At the ωB97M-V//r²SCAN+rVV10 level, the reaction O-H* + HfCl4 → O-HfCl3* + HCl at a full inhibitor layer of ethanol (bound by EtOH + OH* → C2H5O* + H2O; 5.4 per nm²), less one molecule per cell, on amorphous Al2O3 with 7.2 OH per 100 Å² of surface (1.11 nm² cell) (remark: not checked against measurements; one patch of a glass that a learned potential made; the slab has a lower form) shows a transition-state energy (relative to the separated reactants) of -0.75 eV, an activation barrier (from the adsorbed state) of 0.92 eV, a shift of the transition-state energy by the inhibitor (inhibited less uninhibited surface, each at its best site) of 1.17 eV, a reaction energy (from the separated reactants to the adsorbed products) of -0.80 eV and a reaction energy (from the separated reactants to the separated products) of -1.10 eV.